Al substituting for Si (14-fold site) in ZrTiGe2Si2 (C2) (1 in 12) was studied in r2SCAN, where its substitutional energy equals 0.16 eV.
The Ni_Pd defect (site 2 of 3) in Pd4Y3 (R-3, #148) (1 in 16) was studied in MACE-MPA-0 (machine-learned potential), where its substitutional energy equals 1.15 eV.
Within optB88-vdW, the (010) surface of tantalum(V) oxide (Cmmm, #65) (19.7 Å film) (remark: doubtful: it includes the strain energy of another functional's geometry) is found to have a surface formation energy of 0.90 J m-2.
Within PBE, the (110) surface of VCo2Sn (Fm-3m) (4.3 Å film) (remark: doubtful) is found to have a work function Φ of 4.51 eV.